DFT results

When ordered Na0.5Li0.5NiO2 (P2/m) is calculated with PBE, the density of electronic states g(E) within roughly 0.2 eV on either side of the Fermi level is 0.429 states/eV per atom, the DOS spin polarization near EF is 94.22 % and the largest on-site spin moment is 1.185 Bohr magnetons.